Simulation summary

hybrid DFT (HSE06) run on N on O's site near the interface of amorphous HfO2 on amorphous InGaZn4O7, 0.7 Å into the amorphous HfO2 from interface 2, at a site bonded to 3 Hf (remark: one site in one model; the defect moves or rebonds away from this site; includes a wider rearrangement of the stack; not converged with the cell's size; its depth differs with its charge; this method missed its lab check; includes rebonding) finished: vertical CTL (+5 → +4) referenced to the VBM of a-InGaZn4O7 = 3.18 eV, vertical CTL (+4 → +5) referenced to the VBM of a-InGaZn4O7 = 0.46 eV, mass-weighted atomic displacement on charge capture or emission, ΔQ (+5/+4) = 9.1 amu^½ Å